{"compound": "Pt atom occupying an W site in amorphous W2N", "system": "mean across local environments, one per site", "method": "RPBE on r2SCAN geometries", "remark": "not checked against measurements; a learned potential made the glass; some hops end in hardly any well; some hops differ from the host atom's; sites were chosen for an easy hop of the host's atom", "activation energy of the vacancy hop relative to W's own (barrier difference less binding) [eV]": -0.88}
{"compound": "alpha-SnO", "space_group": "P4/nmm", "system": "K on Sn's site next to interstitial H, charge 0, atom: O with 1 H at 0.98 Å, 3 Sn at 2.28 to 2.39 Å and 1 K at 2.79 Å, 1.0 Å from the defect", "method": "r2SCAN ΔSCF", "remark": "such values missed their lab check", "core-level O 1s binding-energy shift (relative to the perfect crystal) [eV]": 1.40, "initial-state part of the O 1s shift (relative to the perfect crystal) [eV]": 0.79, "final-state (screening) part of the O 1s shift (relative to the perfect crystal) [eV]": 0.61}
{"compound": "loss of one H atom from adsorbed CH4 to the surface, forming CH3* and H*, on Al-terminated NiAl(100)", "method": "rev-vdW-DF2", "remark": "not checked against measurements", "reaction energy (each species adsorbed separately) [eV]": -0.66}
{"compound": "the gas-phase protolysis Sn(CH3)F3 + HF → SnF4 + CH4", "method": "transition-state theory with Eckart tunneling on ωB97M-V//ωB97X-D3(BJ)", "remark": "this method missed its lab check on rates", "log10 of the reaction probability per collision (100 °C, high-pressure limit)": -20.8, "log10 of the reaction probability per collision (200 °C, high-pressure limit)": -17.4, "log10 of the reaction probability per collision (300 °C, high-pressure limit)": -15.1, "log10 of the reaction probability per collision (400 °C, high-pressure limit)": -13.4}
{"compound": "Ir(111) (clean surface)", "system": "ordered monolayer of the alkyne C12H5F17 (R-C≡CH → RCC* + ½ H2, R = 1H,1H,2H,2H-perfluorodecyl), Γ = 2.24 molecules nm⁻², 1/cell", "method": "rev-vdW-DF2", "remark": "not checked against measurements", "work function of the uncoated surface [eV]": 5.79}
{"compound": "oxygen interstitial in the subsurface region of Cu(100)", "system": "3 O* per cell, areal density 5.1 nm⁻², weakest-binding one moved to its minimum-energy site 2.15–4.3 Å under the surface, other O* staying adsorbed", "method": "RPBE on rescaled rev-vdW-DF2 geometries", "remark": "the same calculation in rev-vdW-DF2 missed its lab check on pure metals", "energy relative to O on the surface [eV]": 1.77}
{"compound": "dissociation RuF5* → RuF4* + F* on the mixed Ru/Si-terminated RuSi(110) surface (CsCl structure) precovered with 3.1 N(CH3)2 per nm²", "system": "slab cell with a surface area of 0.97 nm²", "method": "RPBE//rev-vdW-DF2", "remark": "the saddle has no imaginary mode on a rigid slab", "energy of the transition state relative to the gas-phase reactant [eV]": -2.29}
{"compound": "am-Ga2O3", "system": "O atom (bonded to 3 Ga; 3.77 Å from the defect) at an O vacancy holding one H (charge +1; as H on metal; the missing O was bonded to 3 Ga; nearest metals Ga at 1.9 Å, Ga at 1.9 Å, Ga at 2.2 Å, Ga at 3.2 Å and Ga at 3.4 Å)", "method": "DFT (r2SCAN)", "remark": "such values missed their lab check; a learned potential made the glass", "quadrupole coupling C_Q of ¹⁷O [MHz]": 6.56, "field-gradient asymmetry η": 0.23}
{"compound": "near-interfacial C_i defect in an a-HfO2/a-InGaZn4O7 stack", "system": "1.1 Å into the amorphous InGaZn4O7 from interface 2, bonded to 3 O at charge +4, bonded to 1 In + 2 O at charge 0", "method": "DFT (r2SCAN)", "remark": "one site in one model; includes a wider rearrangement of the stack; the defect moves or rebonds away from this site; not converged with the cell's size; its depth differs with its charge; the same calculation in HSE06 missed its lab check", "effective correlation energy U (charge +2) [eV]": 2.02, "effective correlation energy U (charge +1) [eV]": -2.00}
{"compound": "amorphous In-Ga-Zn oxide (In:Ga:Zn = 1:4:1)", "system": "Ga atom (bonded to 5 O; to 4 O without the defect; 2.41 Å from the defect) at interstitial H (charge -1; as a hydroxyl; nearest metals Ga at 2.4 Å, Ga at 2.4 Å, Ga at 2.5 Å, In at 2.6 Å and Ga at 2.8 Å)", "method": "HSE06 on r2SCAN geometries", "remark": "such values missed their lab check; a learned potential made the glass; metals trap two of the electrons, and in HSE06 such forms are almost never as stable as charge +1; includes a lasting rearrangement of the glass", "quadrupole coupling C_Q of ⁷¹Ga [MHz]": 17.7}
{"compound": "amorphous indium gallium oxide with an atomic In:Ga ratio of 2:1", "system": "O atom (bonded to 1 In and 2 Ga at 1.87 to 2.18 Å), quenched structure 6, no defects", "method": "r2SCAN with semicore states", "remark": "such values missed their lab check; a learned potential made the glass", "quadrupole coupling C_Q of ¹⁷O [MHz]": 5.92}
{"compound": "cubic AlP", "system": "Au(Al)", "method": "DFT (r2SCAN)", "Bader charge of the Au atom (defect charge -1) [e]": -0.20, "Bader charge of the Au atom (defect charge -2) [e]": -0.26}
{"compound": "melt-quenched amorphous InGaZnO4 (quench rate 3 K/ps)", "system": "In atom (with a share of the trapped electrons; neighbours O at 2.09, 2.17 and 2.18 Å; nearest metal In at 2.84 Å; 2.15 Å from the defect) at an O vacancy holding one H (charge -1; as H on metal; the missing O was bonded to 2 In and 2 Zn; nearest metals In at 1.7 Å, Zn at 1.9 Å, In at 2.1 Å, Zn at 2.4 Å and Ga at 3.4 Å)", "method": "HSE06 ΔSCF on r2SCAN geometries", "remark": "not checked against measurements; a learned potential made the glass; it may ionize in a larger cell; metals trap two of the electrons, and in HSE06 such forms are almost never as stable as charge +1; without the cell's charged background, about 0.2 eV higher per unit of positive charge", "core-level In 3d binding-energy shift (relative to its element's mean in the defect-free film) [eV]": -0.48}
{"compound": "diffusion of the pair of substitutional Cl and a vacancy on Al sites along the coincidence interface of Al3Sc(111) with Ti-terminated TiN(111)", "system": "matched at 1:4 surface cells, rotated by 0°, TiN strained by -3.4% and -3.4%", "method": "DFT-PBEsol", "remark": "the same calculation in r2SCAN missed its lab check; an idealized interface", "migration barrier (along [10-1]) [eV]": 1.50, "migration barrier (along [-12-1]) [eV]": 1.50, "migration barrier in the easiest direction minus the bulk's [eV]": -0.01, "migration barrier in the easiest direction minus the bulk's, plus the segregation energy [eV]": 0.01}
{"compound": "amorphous indium gallium oxide with an atomic In:Ga ratio of 1:2", "system": "Ga atom (bonded to 4 O at 1.83 to 1.87 Å) (the higher in coupling of 2 such), quenched structure 7, no defects", "method": "r2SCAN with semicore states", "remark": "such values missed their lab check; a learned potential made the glass", "quadrupole coupling C_Q of ⁷¹Ga [MHz]": 13.0}
{"compound": "amorphous oxide with a metal composition of In:Ga:Zn = 5:1:3", "system": "O atom (of a hydroxyl; neighbours Zn at 2.10 Å (which has 5 O), In at 2.16 Å (6 O), In at 2.23 Å (5 O); H at 0.977 Å; 0.98 Å from the defect) at interstitial H (charge +1; as a hydroxyl; nearest metals Zn at 2.4 Å, Zn at 2.5 Å, Zn at 2.5 Å, In at 2.6 Å and In at 2.7 Å)", "method": "HSE06 on r2SCAN geometries", "remark": "such values missed their lab check; a learned potential made the glass; the structure isn't a minimum in HSE06; includes a lasting rearrangement of the glass", "quadrupole coupling C_Q of ¹⁷O [MHz]": -5.99, "field-gradient asymmetry η": 0.30}